{"compound": "MgCu4In", "space_group": "F-43m", "method": "WC", "lowest optical-branch frequency at the BZ center (negative for an imaginary mode) [cm-1]": 103.6}